SevenNet-l3i5 (machine-learned potential) gives Rb2LaBiS4 [P2/m, monoclinic] a heat of formation of -1.35 eV atom⁻¹.